First-principles data

LDA gives NiFe2Mn (space group I4/mmm) (under biaxial strain of +1% in the (001) plane) (remark: doubtful) a density of states within about 0.2 eV of the Fermi level of 1.164 states/eV per atom, a mean Fermi velocity of 2.338 10⁵ m/s, a spin polarisation near the Fermi level of -23.97 % and a largest spin moment on one atom of 1.833 μB.
HSE06 predicts that BaCsF3 (space group R3c) has a formation energy of -3.47 eV per atom.
MACE-MPA-0 (machine-learned potential) predicts that MgHgSn2P4 (space group I-4) (+0.8% uniaxial strain along [001]) has an energy relative to the unstrained cell of 0.195 meV/atom and a uniaxial stress, positive in tension of 0.300 GPa.
HSE06 gives LiNbO3-type ZnGeO3 (ε_[11-20] = +2%, uniaxial) a calculated smallest direct gap of 3.562 eV.
PET-OMat-S (machine-learned potential) predicts that SrScZn2Ga2 (space group P-3m1) has a volume of 21.4 Å³ per atom.
MACE-MPA-0+D3(BJ) (machine-learned potential) gives NbYO4 (space group P2/c) a formation energy of -3.31 eV per atom.
TASK predicts that SrSiO3 (space group P212121) (on the lattice of BaSiO3) has a calculated smallest direct gap of 7.282 eV.
HSEsol gives MoRu2TiN4 (space group P3m1) a density of states within about 0.2 eV of the Fermi level of 0.374 states/eV per atom.